Computed values

r2SCAN run on VRuF6 in R-3 (remark: doubtful: the result may have an error that comes from the set-up or the analysis) finished: lowest optical phonon frequency at Γ (imaginary shown as negative) = -1192 cm^-1